Computed values

1. ClHgN (P2_1/c), under 4 GPa pressure: DFT (r2SCAN) mean electron effective mass 0.42 m_e
2. BGaNP (P-6m2), biaxial ε∥ = -1%, (0001) plane: r²SCAN+rVV10 mean electron effective mass 0.23 m_e
3. In3GaP4 (R3m), -0.8% biaxial strain in the (0001) plane: PBEsol+D3(BJ) mean electron effective mass 0.09 m_e
4. Al4As4In3P3 (R3m): DFT (LDA) mean electron effective mass 0.08 m_e
5. Al3As2O12Sb (C2): DFT-PBE mean electron effective mass 0.68 m_e
6. ordered W0.5Mo0.5O2 (P-6m2): DFT (LDA) mean electron effective mass 0.63 m_e
7. zinc metastannate (R32): PBE+D3(BJ) mean electron effective mass 0.16 m_e
8. AuBr2Na (R-3m): WC mean electron effective mass 0.24 m_e
9. ScIn3O6 (Cm): DFT-PBE mean electron effective mass 0.25 m_e
10. ZrGeSi2O8 (P2/m): DFT (r2SCAN) mean electron effective mass 0.74 m_e
11. InAlP2 (R3m), -2% biaxial strain in the (0001) plane: vdW-DF-cx mean electron effective mass 0.36 m_e
12. ordered In0.5Ga0.25Al0.25N (P3m1): DFT-PBE mean electron effective mass 0.09 m_e
13. lutetium pyrosilicate (C2/m), biaxial ε∥ = +2%, (010) plane: DFT-PBEsol mean electron effective mass 0.45 m_e
14. ordered MoS1.75Se0.25 (P3m1), biaxial ε∥ = -1%, (0001) plane: optB88-vdW mean electron effective mass 0.60 m_e
15. indium(III) bromide (R-3c): PBE+D3(BJ) mean electron effective mass 0.31 m_e
16. CdZn4O5 (Cm), +1.6% biaxial strain in the (001) plane: DFT-PBEsol (remark: doubtful: the gap is so narrow that the bands may be inverted) mean electron effective mass 0.06 m_e
17. ordered Ge0.125Si0.875 (P-43m): DFT-PBE mean electron effective mass 0.29 m_e
18. h-boron nitride (P6_3/mmc): LDA (VWN) mean electron effective mass 0.51 m_e
19. ordered Mg0.5Cd0.5In2S4 (F-43m): DFT-PBE mean electron effective mass 0.13 m_e
20. Ag5Cl2PS4 (Amm2): DFT-PBE mean electron effective mass 0.23 m_e
21. Na3Li3Cl4I2 (P2/m), -3% biaxial strain in the (100) plane: DFT-PBEsol mean electron effective mass 0.41 m_e
22. O6Pb2SnZr (P4mm): DFT (LDA) mean electron effective mass 0.32 m_e
23. C6Si5Sn (P3m1), biaxial ε∥ = -2.4%, (0001) plane: DFT-PBE mean electron effective mass 0.58 m_e
24. Pb3S7Zr2 (I4/mmm): DFT-PBEsol (remark: doubtful: the gap is so narrow that the bands may be inverted) mean electron effective mass 0.28 m_e
25. ordered NaI0.75Cl0.25 (Pm-3m): DFT-PBE mean electron effective mass 0.31 m_e
26. HfK2MgO4 (C2/m), +2% [001] uniaxial strain, lateral dimensions fixed: DFT-PBE mean electron effective mass 0.83 m_e
27. AlB5N6 (P-62m): rev-vdW-DF2 (remark: doubtful) mean electron effective mass 1.00 m_e
28. ordered W0.5Mo0.5S2, 2D sheet, +1% in-plane uniaxial strain perpendicular to the shortest lattice vector: GFN1-xTB (tight binding) mean electron effective mass 0.48 m_e
29. SnGe3Se4 (Pm), -2.4% uniaxial strain along [010]: DFT (LDA) (remark: doubtful) mean electron effective mass 0.38 m_e
30. ScAlB2N4 (Pm): DFT-PBE (remark: doubtful) mean electron effective mass 1.78 m_e
31. ordered K1.5Na0.5CrO4 (P-3m1), +1% uniaxial deformation along [0001]: DFT (LDA) (remark: doubtful) mean electron effective mass 4.72 m_e
32. Hf2KLaO6 (Amm2): DFT-PBEsol mean electron effective mass 0.64 m_e